DFT results

Q: What does r²SCAN with HSE06 band edges give for a copper-for-beryllium substitution (Cu$_{\mathrm{Be}}$) in tetragonal beryllia (P4$_2$/mnm) (remark: further charges may be stable)?
A: The (+/0) donor level above the valence band is 1.61 eV, the (+/0) donor level below the conduction band is 7.53 eV, the (0/−) acceptor level above the valence band is 4.14 eV, the (0/−) acceptor level below the conduction band is 5.00 eV, the (−/3−) transition level above the valence band is 8.42 eV and the (−/3−) transition level below the conduction band is 0.72 eV.